Simulation summary

Within EAM (force field), MoNi5 [P-62m] (remark: without LO-TO splitting) is found to have a highest optical phonon frequency at Γ of 293 cm^-1.
Within DFT (PBEsol), Ag2HgSiSeTe3 [Cm, No. 8] is found to have a compression modulus of 42 GPa.
Within DFT (r2SCAN), Zr2NbCo2 [Immm, No. 71] (+2.4% (001) biaxial strain) is found to have a V/N of 17.3 Å^3/atom.
Hg3Ga3Te2SeI3 [P31m, No. 157] was studied in rVV10 (remark: without LO-TO splitting), where its highest optical phonon frequency at Γ equals 234 cm^-1.
InGa2Sb3 [I-4m2] was studied in PET-OMAD-S (machine-learned potential), where its V/N equals 30.5 Å^3/atom.
Within PET-OMat-S (machine-learned potential), Nb3C2As [P63/mmc] is found to have a compression modulus of 220 GPa.
In4S4TeSe [Imm2] was studied in hybrid DFT (HSE06), where its theoretical direct gap E_g,dir equals 2.472 eV.
Within hybrid DFT (HSE06), Sb2O2Se [I4/mmm, No. 139] is found to have a lowest ω_opt(Γ) (< 0 if imaginary) of -110.1 cm^-1.
Mg6TiO8 [Fm-3m] (+1.5% uniaxial strain along [001]) was studied in DFT-LDA, where its V/N equals 9.7 Å^3/atom.
Al2InGaNSb3 [Amm2, No. 38] was studied in DFT (PBEsol), where its lowest ω_opt(Γ) (< 0 if imaginary) equals -207.0 cm^-1.
ruthenium dinitride [Pnnm, No. 58] was studied in DFT (PBEsol) (remark: without LO-TO splitting), where its highest optical phonon frequency at Γ equals 1011 cm^-1.
Within BLYP+SOC, FePt5 [Cmmm, No. 65] is found to have a N(E) within ~0.2 eV of E_F of 1.052 states/eV per atom, a largest atomic spin magnetic moment of 3.128 μB and a largest single-atom μ_orb (magnitude) of 0.044 μB.
ZrRu3B [Pm-3m, No. 221] was studied in hybrid DFT (HSE06) (remark: doubtful: it includes the strain energy of another functional's geometry), where its formation energy from the elements equals -0.64 eV/atom.
Within DFT (PBEsol), LaPd4Zn [Cmmm, No. 65] (-1.5% (100) biaxial strain) is found to have a N(E) within ~0.2 eV of E_F of 0.376 states/eV per atom, an energy relative to the unstrained structure of 5.625 meV atom⁻¹ and an average in-plane stress (σ_xx + σ_yy)/2 (tensile > 0) of -3.463 GPa.
MgGa2Te4 [I-4] was studied in PET-OMat-S (machine-learned potential) (remark: without LO-TO splitting), where its highest optical phonon frequency at Γ equals 245 cm^-1.
Ti3Ru2Ir [P4/mmm, No. 123] was studied in N12, where its formation energy from the elements equals -0.74 eV/atom.